First-principles data

crystal; space group; system; theory; remark; result
Hf substituting for Ga, with H added, near the a-Al₂O₃/a-InGa₃Zn₂O₈ interface; -; a-InGa₃Zn₂O₈ side of interface 1, d = 2.2 Å; HISS; "one site in one model; not checked against measurements"; energy of reaction for passivation, atoms referenced to H₂ molecules, Fermi energy at midgap of a-InGa₃Zn₂O₈ (negative = exothermic) -1.85 eV
amorphous Al₂O₃ surface bearing 7.2 OH groups per nm²; -; reaction O-H* + Hf(OtBu)4 → O-Hf(OtBu)3* + tBuOH (Hf(OtBu)4 = tetrakis(tert-butoxo)hafnium), surface cell area 2.22 nm², p = 10 Pa; transition-state theory on optB88-vdW//r²SCAN+rVV10; "r2SCAN+rVV10 missed its lab check on sticking probabilities; an approximate top, which may be no true saddle; includes a surface proton's move; one patch of a glass that a learned potential made; other bonds change too; the slab has a lower form"; "log₁₀ of the net reaction rate per surface site (s⁻¹) at 150 °C, side reactions ignored 4.1; log₁₀ of the net reaction rate per surface site (s⁻¹) at 250 °C, side reactions ignored 4.0; log₁₀ of the net reaction rate per surface site (s⁻¹) at 350 °C, side reactions ignored 4.0; log₁₀ of the net reaction rate per surface site (s⁻¹) at 450 °C, side reactions ignored 3.9"
wurtzite-type Al₀.₇₅Sc₀.₂₅N containing O at 6.25% of anion sites and charge-balancing cation vacancies at 2.08% of cation sites; -; (0001) film, equibiaxial strain +2%, one SQS realization, cell contents Al₃₅Sc₁₂N₄₅O₃; r2SCAN meta-GGA; the same calculation in HSE06 missed its lab check; calculated E_g (counting any defect levels) 3.60 eV
InGaZnO₄ in a low-density amorphous state at 5.24 g/cm³; -; "In atom (neighbours O at 2.00, 2.04, 2.13 and 2.15 Å; nearest metal Ga at 3.07 Å; 5.13 Å from the defect) at an O vacancy (charge +1; the missing O was bonded to 1 In and 2 Zn; nearest metals Zn at 2.1 Å, Zn at 2.2 Å, In at 2.2 Å, Zn at 3.5 Å and In at 5.0 Å)"; LAK on r²SCAN geometries; "not checked against measurements; a learned potential made the glass; the isotropic part lacks core polarization; this form is never the stable one in HSE06"; "a_iso(¹¹⁵In) 113 MHz; principal ¹¹⁵In hyperfine coupling constant of least magnitude 112 MHz; A_mid(¹¹⁵In) (hyperfine principal value of intermediate magnitude) 113 MHz; ¹¹⁵In HFCC (largest-magnitude principal component) 115 MHz"
perovskite SrTiO3 with 1 Ba for Sr in 4 formula units; -; (110) film at -2% biaxial strain, space group Pmm2, pseudocubic axes a ≤ b, single domain at 0 K and fixed strain; r²SCAN+rVV10 with PBEsol's Born charges and ε∞; "this method missed its lab check; functionals disagree over twofold along one direction; functionals disagree on how polar it is; for one orientation of the dopants; the cell is polar, so this may be a frozen ferroelectric's response; its symmetry isn't settled; omits the quantum motion that keeps real SrTiO3 non-polar"; "smallest principal component of the static permittivity tensor 107; intermediate principal static relative permittivity 112; static relative permittivity ε_r (maximum principal value) 113"
monoclinic HfO₂; P2₁/c; As substitutional on Hf (As_Hf), charge -2, spin 1/2, about C1 symmetry, nucleus: O with 3 Hf at 2.05 to 2.14 Å, 2.37 Å from the atom with the most spin; HSE06 hybrid DFT; this charge is never the stable one; "isotropic ¹⁷O hyperfine constant A_iso -26.2 MHz; axial component of the ¹⁷O hyperfine tensor, (A∥ − A_iso)/2 -5.25 MHz; e²qQ/h for ¹⁷O 0.86 MHz; EFG asymmetry parameter η 0.79; net spin within the atom's Voronoi cell 0.045 electrons; integrated s spin density inside the atomic PAW sphere 0.003 electrons"
substrate-free 1L-TiS₃ with one adsorbed O atom; -; -; HSE06 hybrid DFT; "the same atoms are lower as another defect; such sites, shapes and spins missed their lab check"; Bader charge of the O atom in charge state 0 -1.26 e
BPSG with an atomic ratio B:P:Si = 3:2:14 (modeled as Si₂₈B₆P₄O₇₅); -; reaction Si-O + H2O → Si-OH + H-O of one molecule with one Si-O bond, local geometry of one site picked for a low-energy final state: 1.65 Å bond from the attacked Si (4 O ligands) to the leaving O (bound to 1 P and 1 Si, 137° apart); PBE0-D3(BJ) on r²SCAN+rVV10 geometries; "barely checked against measurements; the glass is a bond-switching model; probably about 0.2 eV too low, to judge by coupled cluster on molecules"; "reaction barrier measured from the free molecule and the empty glass 0.69 eV; transition-state energy above the molecule's lowest state beside the bond 0.61 eV"
180° DW on (31-40) in wurtzite-type ZnS; -; kinked IDB*, kink spacing 3½ cells, migrating by kink motion, -4% biaxial strain perpendicular to the polar axis; HSE06 on r²SCAN+rVV10 geometries; not checked against measurements; "domain wall energy 205.2 mJ/m²; domain-wall sideways-motion barrier per unit area (entire wall advancing one step) 83.3 mJ/m²"
a-InZnO (In:Zn = 1:5); -; O atom (bonded to 4 Zn at 1.92 to 2.06 Å) (the higher in coupling of 2 such), quenched, defect-free, sample ID 1; r²SCAN with semicore states; "such values missed their lab check; a learned potential made the glass"; nuclear quadrupole coupling constant C_Q of ¹⁷O 1.50 MHz
non-crystalline Si₄O₅N₂; -; reaction Si-O + H2O → Si-OH + H-O of one molecule with one Si-O bond, for the bond with the lowest-energy transition state found; PBE0-D3(BJ) on r²SCAN+rVV10 geometries; "barely checked against measurements; a learned potential made the glass; probably about 0.2 eV too low, to judge by coupled cluster on molecules"; transition-state energy above the molecule's lowest state beside the bond 0.27 eV
Li and Si co-doped wurtzite AlN (2.08% and 4.17% of cation sites, respectively); -; fully relaxed, single Al₄₅Si₂LiN₄₈ SQS, single domain; HSE06 hybrid DFT; not checked against measurements; "piezoelectric tensor element e33 1.54 C/m²; piezoelectric tensor element e31 -0.60 C/m²; piezoelectric tensor element e15 -0.32 C/m²; effective piezoelectric stress coefficient e31,f of a clamped film -1.05 C/m²"